Simulation summary

BEEF-vdW run on rhombohedral ZnScS2 (R-3m) finished: resistivity times mean free path, ρλ (in the basal plane) = 23.98 10⁻¹⁶ Ω m², resistivity times mean free path, ρλ (along c) = 14.61 10⁻¹⁶ Ω m²
GGA-PBEsol run on tetragonal YCu2Sn (I4/mmm), on the lattice of YRh2Sn finished: resistivity times mean free path, ρλ (in the basal plane) = 12.45 10⁻¹⁶ Ω m², resistivity times mean free path, ρλ (along c) = 12.92 10⁻¹⁶ Ω m²
GGA-PBEsol run on SrGe2 (R-3m) finished: resistivity times mean free path, ρλ (in the basal plane) = 74.27 10⁻¹⁶ Ω m², resistivity times mean free path, ρλ (along c) = 45.67 10⁻¹⁶ Ω m², Poisson's ratio (Hill average) = 0.199, longitudinal speed of sound in a polycrystal = 4.521 km/s, transverse speed of sound in a polycrystal = 2.772 km/s, elastic Debye temperature = 307.7 K
r²SCAN run on RuPd (P4/nmm) finished: resistivity times mean free path, ρλ (in the basal plane) = 4.186 10⁻¹⁶ Ω m², resistivity times mean free path, ρλ (along c) = 10.75 10⁻¹⁶ Ω m²
r²SCAN run on tetragonal YCuAu2 (I4/mmm) finished: resistivity times mean free path, ρλ (in the basal plane) = 9.681 10⁻¹⁶ Ω m², resistivity times mean free path, ρλ (along c) = 9.785 10⁻¹⁶ Ω m²
r²SCAN run on tetragonal CaPdN (P4/mmm) finished: resistivity times mean free path, ρλ (in the basal plane) = 69.89 10⁻¹⁶ Ω m², resistivity times mean free path, ρλ (along c) = 4.327 10⁻¹⁶ Ω m²
GGA-PBEsol run on hexagonal ZrAuZn4 (P6/mmm) finished: resistivity times mean free path, ρλ (in the basal plane) = 14.53 10⁻¹⁶ Ω m², resistivity times mean free path, ρλ (along c) = 8.826 10⁻¹⁶ Ω m², Poisson's ratio (Hill average) = 0.319, longitudinal speed of sound in a polycrystal = 4.425 km/s, transverse speed of sound in a polycrystal = 2.282 km/s, elastic Debye temperature = 304.4 K
r²SCAN run on Mg2ScAg (P4mm), on the lattice of Mg2ScCu finished: resistivity times mean free path, ρλ (in the basal plane) = 11.12 10⁻¹⁶ Ω m², resistivity times mean free path, ρλ (along c) = 12.47 10⁻¹⁶ Ω m²
GGA-PBEsol run on tetragonal Zr2AgGa (P4/mmm) finished: resistivity times mean free path, ρλ (in the basal plane) = 7.514 10⁻¹⁶ Ω m², Poisson's ratio (Hill average) = 0.331, longitudinal speed of sound in a polycrystal = 4.701 km/s, transverse speed of sound in a polycrystal = 2.362 km/s, elastic Debye temperature = 298.1 K